Computed values

Task: estimate the DD-PBE0 on HSE06 geometries result for an indium dopant on a gallium site neighboring a sulfur dopant on an oxygen site (InGa–SO) in β-gallia (C2/m, No. 12) (charge +1, spin 1/2, on the O site with 3 Ga at a mean 1.91 Å and the Ga site with 6 O at a mean 2.00 Å, about C1 symmetry, nucleus: Ga with 5 O at 1.93 to 2.08 Å and 1 S at 2.34 Å, 2.34 Å from the atom with the most spin) (remark: this charge is never the stable one; the isotropic part lacks core polarization).
Answer: A_iso(⁶⁹Ga) -28.6 MHz and Ga-69 dipolar hyperfine constant A_dip (A∥ = A_iso + 2A_dip) 0.44 MHz

Task: estimate the HSE06 result for a niobium dopant on a gallium site (NbGa) in GaN (gallium mononitride) (charge +1, spin 1/2, about C1 symmetry, nucleus: Ga with 4 N at 1.92 to 1.97 Å, 3.24 Å from the atom with the most spin) (remark: the isotropic part lacks core polarization).
Answer: A_iso(⁶⁹Ga) 81.5 MHz and Ga-69 dipolar hyperfine constant A_dip (A∥ = A_iso + 2A_dip) 3.86 MHz